Computed values

Within DFT-r2SCAN, CaCu2ZnAl (space group Imm2) is found to have a DOS at EF of 0.52 per eV per atom.
NiBO3 (space group R-3c) was studied in r²SCAN+U, where its DOS at EF equals 0.20 per eV per atom.
SrNiPdAs2 (space group P4/nmm) was studied in DFT-r2SCAN, where its DOS at EF equals 0.56 per eV per atom.
BaAu2Bi2 (space group I4/mmm) was studied in r²SCAN+rVV10, where its DOS at EF equals 0.49 per eV per atom.
Within DFT-r2SCAN, TiPd2Pt5 (space group Pbam) is found to have a DOS at EF of 0.82 per eV per atom.
Within DFT-r2SCAN, In3Ga (space group Imm2) is found to have a DOS at EF of 0.44 per eV per atom.
Within DFT-r2SCAN, TiNb4Sn (space group Cmmm) is found to have a DOS at EF of 0.68 per eV per atom.
Within DFT-r2SCAN, YHfRu2 (space group Fm-3m) is found to have a DOS at EF of 0.40 per eV per atom.
Y2PdPt (space group P21/m) was studied in DFT-r2SCAN, where its DOS at EF equals 0.65 per eV per atom.
Sr2Pt2Ga3Sn (space group Cm) was studied in DFT-r2SCAN, where its DOS at EF equals 0.41 per eV per atom.
Within DFT-r2SCAN, LaMn9Si4 (space group I4/mcm) is found to have a DOS at EF of 0.66 per eV per atom.
FeRh6Pt5 (space group Immm) was studied in DFT-r2SCAN, where its DOS at EF equals 1.24 per eV per atom.
La2Cu2Ga (space group Cmmm) was studied in DFT-r2SCAN, where its DOS at EF equals 0.67 per eV per atom.
LuCuSn (space group P63mc) was studied in DFT-r2SCAN, where its DOS at EF equals 0.12 per eV per atom.
Within DFT-r2SCAN, Tl3Mn2CrSe6 (space group C2/m) is found to have a DOS at EF of 0.37 per eV per atom.
ZnGaAl (space group Amm2) was studied in DFT-r2SCAN, where its DOS at EF equals 0.33 per eV per atom.
Mg8Pd2Au (space group Immm) was studied in DFT-r2SCAN, where its DOS at EF equals 0.33 per eV per atom.
Within DFT-r2SCAN, PdPt2Se4 (space group Fd-3m) is found to have a DOS at EF of 0.18 per eV per atom.
Y2Rh3PtSi4 (space group P-4m2) was studied in DFT-r2SCAN, where its DOS at EF equals 0.38 per eV per atom.
HfZr2NbN4 (space group P2/m) was studied in DFT-r2SCAN, where its DOS at EF equals 0.37 per eV per atom.
Within DFT-r2SCAN, BaCa2Ag2 (space group P21/m) is found to have a DOS at EF of 0.70 per eV per atom.
Y2Pt4In3Ge (space group P-4m2) was studied in DFT-r2SCAN, where its DOS at EF equals 0.30 per eV per atom.
W4Fe3 (space group P6/mmm) was studied in DFT-r2SCAN, where its DOS at EF equals 0.93 per eV per atom.
Ni5Pt6Ga (space group Immm) was studied in DFT-r2SCAN, where its DOS at EF equals 0.88 per eV per atom.